DFT results

Crystal & Space group & Method & Calculated excess of the least direct gap over the band gap by G0W0, before the exciton [eV] \\
\hline
AuLaO3 & Pbcm & G₀W₀@r2SCAN & 0.00 \\
AlCdSbSe & Pmn21 & G₀W₀@r2SCAN & 0.00 \\